Simulation summary

compound; space group; case; method; remark; result
PtPdS4; C2/m; -; rVV10; -; "density of states within about 0.4 eV of the Fermi level 0.258 states/eV per atom; shear modulus (Hill average) 33.85 GPa; Young's modulus (Hill average) 84.05 GPa; Poisson's ratio (Hill average) 0.241"
CdPtRh2O6; Cmmm, No. 65; neutral platinum-on-rhodium antisite (Pt(Rh)), 30-atom cell, from the pure elements; hybrid DFT (HSE06); doubtful: it includes the strain energy of another functional's geometry; formation energy 0.2 eV
HfPtPd2Te8; P3m1, No. 156; neutral palladium self-interstitial (Pd(i)), 36-atom cell; DFT (r2SCAN); -; density of states within about 0.4 eV of the Fermi level 0.404 states/eV per atom
HfTa3V8; P3m1; neutral V-on-Ta antisite (next to 1 Hf, 3 Ta and 12 V), 36-atom cell, from the pure elements; DFT (PBEsol); -; formation energy 0.8 eV
RbBe2F5; C2; -; SevenNet-l3i5 (machine-learned potential); -; bulk modulus 19 GPa
(101)-oriented Nb2Co2In surface; P4/mbm, No. 127; 5.6 Å film; DFT (PBEsol); -; surface energy 2.3 J/m²
BaPtGe3; I4mm, No. 107; -; mBEEF; -; density of states within about 0.4 eV of the Fermi level 0.334 states/eV per atom
Ca3AuIn3Ge2; P31m, No. 157; neutral gold-on-indium antisite (Au(In)), 27-atom cell; r2SCAN+rVV10; -; density of states within about 0.4 eV of the Fermi level 0.243 states/eV per atom
(001)-oriented VNbO4 surface; C2/m, No. 12; 12.5 Å film; GAM; doubtful: it includes the strain energy of another functional's geometry; surface energy 0.4 J/m²
PtAgCuAl3; Pmm2, No. 25; iron incorporated on the copper sublattice (Fe(Cu)), 1 in 4; DFT (r2SCAN); -; "density of states within about 0.4 eV of the Fermi level 0.396 states/eV per atom; spin polarisation near the Fermi level -4.00 %; net spin moment of the cell 1.896 μB; largest spin moment on one atom 2.285 μB"
Ag4SiCO6; Pm; -; hybrid DFT (HSE06); doubtful: it includes the strain energy of another functional's geometry; energy of mixing from Ag2CO3 and Ag2SiO3 in the P21/m structure 7.568 meV/atom
(11-20)-oriented Hg2Zn3Se2Te3 surface; R3m, No. 160; 6.5 Å film; HISS; -; calculated smallest direct gap 2.185 eV
(100)-oriented NiAu5 surface; C2/m, No. 12; 17.5 Å film; DFT (PBEsol); -; density of states within about 0.2 eV of the Fermi level 0.545 states/eV per atom
RbMnVCl6; P312, No. 149; -; SevenNet-l3i5 (machine-learned potential); -; bulk modulus 18 GPa
Co5NiCu; R3m, No. 160; -; PET-OMat-S (machine-learned potential); -; volume 11 Å³ per atom
VCrFeSi; F-43m, No. 216; -; DFT (r2SCAN); doubtful; "density of states within about 0.2 eV of the Fermi level 0.506 states/eV per atom; mean Fermi velocity 2.412 10⁵ m/s; spin polarisation near the Fermi level -99.78 %; shear modulus (Hill average) 129.8 GPa; Young's modulus (Hill average) 329.8 GPa; elastic constant C11 376.5 GPa"
(101)-oriented Au8Al surface; I4/mmm, No. 139; 10.8 Å film; DFT (LDA); -; work function 5.4 eV
GaAl3P3As; -; film with its surfaces parallel to the (11-20) planes, about 10 Å thick (on the ordered crystal's own axes); optPBE-vdW; -; ionization potential 5.8 eV
In3Ga3PAs5; P1, No. 1; -; DFT (r2SCAN); -; "density 5.306 g/cm³; mean distance to the nearest neighbour 2.480 Å; lattice constant a 7.161 Å; lattice constant b 7.164 Å; lattice constant c 7.165 Å; mean distance from Ga to its 4 nearest neighbours 2.457 Å"
Sr2CoPdN; P4/mmm, No. 123; barium incorporated on the strontium sublattice (Ba(Sr)), 1 in 12; DFT (PBEsol); -; substitution energy 0.2 eV
ScCoPt2; P4/mmm, No. 123; -; DFT (PBEsol); -; "density of states within about 0.4 eV of the Fermi level 0.900 states/eV per atom; spin polarisation near the Fermi level -60.11 %; shear modulus (Hill average) 101.1 GPa; Young's modulus (Hill average) 260.2 GPa; largest spin moment on one atom 1.500 μB; Poisson's ratio (Hill average) 0.287"
(010)-oriented La3Ga3Ge surface; Imm2, No. 44; 11.1 Å film; hybrid DFT (HSE06); -; work function 3.4 eV
Al7P2As5; I-4m2, No. 119; neutral phosphorus self-interstitial (P(i)), 70-atom cell, from the pure elements; MACE-MPA-0 (machine-learned potential); -; formation energy 2.3 eV
Co2NiAl3; P3m1, No. 156; neutral cobalt-on-nickel antisite (Co(Ni)), 54-atom cell, from the pure elements; DFT (PBEsol); -; formation energy 0.3 eV
(100)-oriented Rb2PdH4 surface; P4_2/mnm, No. 136; 5.8 Å film; DFT (PBEsol); -; surface energy 0.2 J/m²
(110)-oriented Zr2Al3 surface; P4/m, No. 83; 9.4 Å film; HSE12s; doubtful: it includes the strain energy of another functional's geometry; surface energy 2.3 J/m²
W3Si5C8; Pm, No. 6; neutral carbon monovacancy (V(C)) (site 6 of 8), 64-atom cell, from the pure elements; DFT (r2SCAN); -; formation energy 2.4 eV
Ga5Sb2AsSe3; Pmm2, No. 25; -; hybrid DFT (HSE06); -; "density 5.032 g/cm³; mean distance to the nearest neighbour 2.454 Å; lattice constant a 4.099 Å; lattice constant b 12.33 Å; lattice constant c 5.904 Å; mean distance from As to its 4 nearest neighbours 2.477 Å"
(10-10)-oriented Zn3SeTe2 surface; P6_3mc, No. 186; 10.9 Å film; hybrid DFT (HSE06); -; calculated band gap 2.2 eV
NdTlS2; R-3m, No. 166; -; hybrid DFT (HSE06); -; largest spin moment on one atom 2.837 μB
Na2ZrF6; P-31m; neutral Zr-on-Na antisite, 27-atom cell; DFT (r2SCAN); -; "calculated widest gap near the Fermi level 6.568 eV; calculated gap between filled and empty levels 0.023 eV"
(100)-oriented Fe2Al surface; I4/mmm, No. 139; 5.7 Å film; DFT (r2SCAN); -; work function 3.8 eV